Co3Cu2Ru (space group Amm2, #38), neutral copper vacancy (next to 6 Co and 6 Cu), 36-atom host supercell, chemical potentials taken from the elemental phases
functional: GAM
remark: doubtful: it includes the strain energy of another functional's geometry
defect formation energy: 1.7 eV

Ca2Ga3Pd4Sb (space group P-4m2, #115), neutral palladium vacancy (site 2 of 3), 30-atom host supercell, chemical potentials taken from the elemental phases
functional: SG4
remark: doubtful: it includes the strain energy of another functional's geometry
defect formation energy: 1.4 eV

O6SrTeZr (space group P312, #149), neutral lithium interstitial, 27-atom host supercell, chemical potentials taken from the elemental phases
functional: SevenNet-l3i5 (machine-learned potential)
defect formation energy: -1.6 eV

AuPd8 (space group I4/mmm, #139), neutral gold on the palladium site (next to 2 Au and 10 Pd), 27-atom cell, Au-rich growth conditions
functional: PBEsol
defect formation energy: -0.2 eV

Ca8Pd6Sr (space group R-3, #148), neutral interstitial strontium, 30-atom host supercell, chemical potentials taken from the elemental phases
functional: r²SCAN-L
remark: doubtful: it includes the strain energy of another functional's geometry
defect formation energy: 0.6 eV

InMg2PtSr (space group I4mm, #107), neutral indium on the platinum site, 25-atom host supercell, chemical potentials taken from the elemental phases
functional: r2SCAN
defect formation energy: 1.4 eV

Cr2Mo3N5 (space group P-6m2, #187), neutral nitrogen vacancy (next to 6 Cr), 40-atom host supercell, chemical potentials taken from the elemental phases
functional: HSE06
remark: doubtful: it includes the strain energy of another functional's geometry
defect formation energy: -0.4 eV

CoPdRh2Sc4 (space group R-3m, #166), neutral boron interstitial, 32-atom host supercell, chemical potentials taken from the elemental phases
functional: r2SCAN
defect formation energy: 1.0 eV